Q: What does r2SCAN molecular dynamics give for the recoil ejection of HF from the surface of β-Si3N4(0001) bearing 6.0 NH2/nm² and 6.0 NH/nm², then modified with 1.3 added HF/nm² (non-covalently held HF, kicked as one body along the outward surface normal, F depth 0.94 Å from the topmost atom, 1.50 nm² cell, 0 K) (remark: not checked against measurements; may be off, as the trajectory didn't conserve energy well)?
A: The kinetic energy left in the outward centre-of-mass motion of HF once free of the surface, estimated for a recoil of 1.511 eV is 0.15 eV.

Task: estimate the HSE06 hybrid DFT result for C on O's site next to interstitial K in alpha-quartz SiO2 [P3221] (charge 0, spin 1/2, about C1 symmetry, nucleus: K with 8 O at 2.48 to 3.01 Å, part of the defect, 4.96 Å from the atom with the most spin) (remark: the isotropic part lacks core polarization).
Answer: ³⁹K Axx (principal hyperfine value of smallest magnitude) 0.01 MHz, second-largest-magnitude principal hyperfine constant of ³⁹K -0.07 MHz and principal hyperfine constant A of ³⁹K with the greatest absolute value -0.07 MHz

Task: estimate the r2SCAN meta-GGA result for an O atom (bonded to 2 In and 2 Zn; 3.60 Å from the defect) at interstitial H (charge -1; as a hydroxyl; nearest metals Zn at 2.5 Å, Zn at 2.6 Å, In at 2.7 Å, In at 2.7 Å and In at 2.8 Å) in indium zinc oxide (amorphous, 5 In per 1 Zn) (remark: such values missed their lab check; a learned potential made the glass; it may ionize in a larger cell; metals trap two of the electrons, and in HSE06 such forms are almost never as stable as charge +1).
Answer: electric quadrupole coupling constant C_Q of the O-17 nucleus -2.40 MHz and quadrupolar asymmetry parameter ηQ 0.37

Q: What does HSE06 on r2SCAN geometries give for an O atom (bonded to 3 In; 3.56 Å from the defect) at an O vacancy (charge +2; the missing O was bonded to 1 In and 3 Zn; nearest metals Zn at 1.8 Å, Zn at 2.0 Å, In at 2.7 Å, Zn at 2.7 Å and In at 3.3 Å) in amorphous In-Zn oxide (In:Zn = 2:1) (remark: such values missed their lab check; a learned potential made the glass)?
A: The electric quadrupole coupling constant C_Q of the O-17 nucleus is 4.52 MHz.

Task: estimate the RPBE on r2SCAN geometries result for Ag on Ru's site in amorphous Ru50Ti50 (mean over sites) (remark: not checked against measurements; a learned potential made the glass; only 2 sites gave a value; sites were chosen for an easy hop of the host's atom).
Answer: Em (hop into adjacent Ru vacancy) 0.35 eV

Q: What does r2SCAN meta-GGA give for an O atom (bonded to 1 In and 3 Zn; 3.06 Å from the defect) at an O vacancy holding one H (charge -1; as H on metal; the missing O was bonded to 4 Zn; nearest metals Zn at 1.7 Å, Zn at 1.8 Å, Zn at 2.3 Å, Zn at 3.2 Å and Zn at 3.4 Å) in indium zinc oxide (amorphous, 1 In per 2 Zn) (remark: not checked against measurements; a learned potential made the glass; it may ionize in a larger cell; metals trap two of the electrons, and in HSE06 such forms are almost never as stable as charge +1; includes a lasting rearrangement of the glass; without the cell's charged background, about 0.2 eV higher per unit of positive charge; with the core hole its sign may differ)?
A: The initial-state chemical shift of the O 1s binding energy from its mean in the defect-free film is -0.22 eV and the initial-state O 1s core-level shift (CLS) from the same atom's binding energy in the pristine structure is 0.17 eV.

Task: estimate the r2SCAN + transition-state theory result for F interstitial in low-density amorphous InGaZnO4 (5.24 g/cm³) (per-site values, averaged) (remark: a learned potential made the glass; not checked against measurements; a lower hop is often missed; one hop doesn't show how mobile it is).
Answer: log10 k_hop for F relocating by its lowest-barrier hop, k in s⁻¹, q = -1, 100 °C 0.3, log10 k_hop for F relocating by its lowest-barrier hop, k in s⁻¹, q = -1, 250 °C 3.8 and log10 k_hop for F relocating by its lowest-barrier hop, k in s⁻¹, q = -1, 400 °C 5.8

Task: estimate the BEEF-vdW on rev-vdW-DF2 geometries result for an ordered monolayer of the phosphonic acid C11H26NO3P (R-PO(OH)2 → RPO3H* + ½ H2, R = 11-aminoundecyl) on bare RuAl(110) (remark: this kind of calculation missed its lab check; r2SCAN+rVV10's magnetism here may be an artefact).
Answer: preferred areal density based on per-molecule energy (3.19 versus 3.99) 3.19 molecules/nm²

Task: estimate the PBEsol at r2SCAN's lattice result for La replacing Al neighboring C replacing Al (La_Al–C_Al) in alpha-Al2O3 (charge +1, C1 symmetry, local vibrational mode: the highest of 3) (remark: its lab check passed, but had no case like this).
Answer: harm. freq. 1432 cm-1

Task: estimate the DFT (PBEsol) result for the band of the Si-H stretch of SiH bonded to two Si and Sn (one mode per cell) at the reacting site before the step H* + H* → H2(g) (at the two atoms of one dimer (Si-H and Sn-H)) on otherwise clean Si(001)-2×1 (2.4 nm² cell) (remark: not checked against measurements; rough, from few k-points).
Answer: infrared band strength per cell, summed over the two in-plane axes 22 km/mol

Task: estimate the r2SCAN+rVV10 result for the band of the antisymmetric stretch of H bonded to Ru and Si (mixed with the symmetric stretch of H bonded to Ru and Si; bend of SiH bonded to three Ru; one mode per cell) at the reacting site before the step Cl* + SiH3* → SiH3Cl (earlier: SiH3Cl dissociates at its bond to Cl) on Ru(0001) (clean) (simulation cell of 1.0 nm²) (remark: such values missed their lab check in r2SCAN+rVV10).
Answer: harm. freq. 838 cm-1 and harmonic frequency with H replaced by D 600 cm-1

Task: estimate the rev-vdW-DF2 result for Pd in place of one Ni atom 3.3 Å below the Ni/Si-terminated NiSi(010) surface (axes b < a < c).
Answer: height of the palladium atom over the uppermost atoms of the pristine surface -3.28 Å, deviation of the palladium atom from the regular lattice position 0.05 Å, closest palladium–silicon contact distance 2.36 Å, closest palladium–nickel contact distance 2.68 Å, AIM atomic charge q_Pd -0.89 e and largest atomic displacement in the host lattice 0.14 Å